DFT results

orthorhombic LaNiGa2 [Cmmm], +2.4% [010] uniaxial strain / PBEsol / N(E) within ~0.2 eV of EF 0.702 states/eV per atom
HfTaGeO6 [Imm2] / WC / N(E) within ~0.2 eV of EF 0.093 states/eV per atom
SrAu2 [P6/mmm], -1% biaxial strain in the (0001) plane / PBE / N(E) within ~0.2 eV of EF 0.331 states/eV per atom / mean Fermi velocity ⟨vF⟩ 7.986 10⁵ m/s / total energy per atom referenced to zero strain 2.453 meV per atom / mean biaxial stress (tension positive) -1.382 GPa
hexagonal Lu8Te [P-62m], -1% [11-20] uniaxial strain / r2SCAN+SOC / N(E) within ~0.2 eV of EF 0.835 states/eV per atom
ZrWS2Se2, 2D sheet / PBE (remark: doubtful) / N(E) within ~0.2 eV of EF 0.494 states/eV per atom
tetragonal Ba2CuO2Te [P4/mmm], +1% [001] uniaxial strain / PBE / N(E) within ~0.2 eV of EF 0.401 states/eV per atom / total energy per atom referenced to zero strain 0.427 meV per atom / uniaxial stress σ (positive in tension) 0.681 GPa
Mo2Si3C5 [P3m1] / LDA / N(E) within ~0.2 eV of EF 0.339 states/eV per atom
hcp Au [P63/mmc], +1% biaxial strain in the (11-20) plane, other dimensions held / PBEsol+D3 (remark: doubtful) / N(E) within ~0.2 eV of EF 0.317 states/eV per atom
hexagonal ScV2N2Br [P-6m2], +4.5% [1-100] uniaxial strain / PW91 / N(E) within ~0.2 eV of EF 0.842 states/eV per atom / total energy per atom referenced to zero strain 18.21 meV per atom / uniaxial stress σ (positive in tension) 9.370 GPa
tetragonal Sr2FeSnO6 [P4/mmm] / r2SCAN (remark: doubtful) / N(E) within ~0.2 eV of EF 0.075 states/eV per atom / spin polarization near the Fermi level 41.30 %
tetragonal LaRu2Ge2 [I4/mmm], -1% isotropic strain within the (110) plane / PBE / N(E) within ~0.2 eV of EF 0.459 states/eV per atom / total energy per atom referenced to zero strain 2.771 meV per atom / mean biaxial stress (tension positive) -2.367 GPa
cubic BiTe [Fm-3m] / LAK / N(E) within ~0.2 eV of EF 0.830 states/eV per atom